formula & symmetry & case & lab value & functional & remark & theoretical bandgap [eV] \\
\hline
trigonal Pb₅SnS₅Te & P3m1, no. 156 & under biaxial strain of -3% in the (112̄0) plane, other dimensions fixed & - & HSE & - & 0.0 \\
Mg2Hg2Te3Se & Fmm2 & - & - & B3LYP+SOC & - & 1.2 \\
monoclinic ordered AgInSe₀.₅S₁.₅ & C2, no. 5 & - & - & evGW0@r2SCAN & - & 1.2 \\
HfZrIn & P4/nmm & - & - & HSE & - & 0.0 \\
tetragonal TaCoGe & P4/nmm, no. 129 & - & - & PBEsol+DMFT & - & 0.0 \\
cubic TiRh₃ & Pm3̄m, no. 221 & uniaxial strain ∥ [111]: -1.5% & unstrained TiRh3 (Pm-3m): band gap 0 eV (a metal, no gap) & HSE & - & 0.0 \\
CrZrCN & R3m & - & - & GGA-PBEsol & not the ground state & 0.0 \\
rhombohedral Nb₂InC & R3̄m, no. 166 & lattice fixed to that of Zr₂InC & unstrained Nb2InC (P63/mmc): band gap 0 eV (a metal, no gap) & r²SCAN & - & 0.0 \\